Simulation summary

PBEsol gives IrTa in P4/nmm, #129 a lowest zone-centre optic mode frequency (negative when imaginary) of 83.69 1/cm.
PBEsol+DMFT predicts that MnPtCo2 in P4/mmm has a calculated bandgap energy of 0.0 eV.
PBEsol gives beta-MnB (spins parallel) a largest local spin magnetic moment μ_spin of 1.793 Bohr magnetons, an average DOS within approximately ±0.4 eV of the Fermi level of 0.605 states/eV per atom and a spin polarisation in the vicinity of the Fermi level of 27.61 %.
r2SCAN gives Cd₃Be₂SSe₄ in I4̄m2, #119 (-3% biaxial strain in the (001) plane) an atomic volume of 22 Å^3/atom.
r2SCAN gives W₃NbSe₇Te in P3m1, #156 (-3% uniaxial strain along [1-100]) an average DOS within approximately ±0.4 eV of the Fermi level of 0.254 states/eV per atom.
PBEsol+DMFT predicts that RuLi₂O₃ in C2/m, #12 (C2 order with 50% unlike pairs) has a highest long-lived on-site d-electron moment in the paramagnetic (PM) phase of 0.801 Bohr magnetons, an instantaneous d-shell moment (maximum over sites) of 1.723 Bohr magnetons and a quasiparticle mass renormalization of 1.833.
r2SCAN gives AuCuSr₄Sb₂ in P4/mmm, #123 a density of 5.824 g/cc, a ⟨d_NN⟩ of 3.407 Å, a lattice parameter a of 5.572 Å, a unit-cell edge length c of 7.849 Å and a mean distance d_avg of the 8 nearest atoms from the Sb site of 3.407 Å.
r2SCAN predicts that Hf₃Ta₃GeSi₂ in P6̄2m, #189 has an atomic volume of 18 Å^3/atom.
r2SCAN predicts that MnNi2 in Pnma has a net magnetic moment μ of 0.0 Bohr magnetons per atom.
r2SCAN+D3(BJ) gives rhombohedral Sb in R3̄m, #166 (+3% shear strain between [11-20] and [0001]) a ⟨d_NN⟩ of 2.907 Å, a smallest first-neighbour distance of antimony of 2.907 Å and a longest Sb–X distance (X = first-shell neighbor) of 2.932 Å.
LDA predicts that CsGeO₆I in P312, #149 has a conduction-band effective mass of 0.62 m₀.
r2SCAN predicts that CoRuSi₄ in R3̄m, #166 (at 20 GPa) has a volumetric strain of -8.222 %.
r2SCAN predicts that TaSr₂O₄ in I4/mmm, #139 has a ΔH_f of -3.1 eV atom⁻¹.
MACE-MPA-0 (machine-learned potential) gives CaSc2Pt3 in P4/mmm an atomic volume of 19 Å^3/atom.
r2SCAN gives alpha-Cu₄Ti an average DOS within approximately ±0.2 eV of the Fermi level of 0.484 states/eV per atom.
LDA predicts that Al₄RhCoIr in Amm2, #38 (+1% biaxial strain in the (001) plane) has an average DOS within approximately ±0.2 eV of the Fermi level of 0.446 states/eV per atom.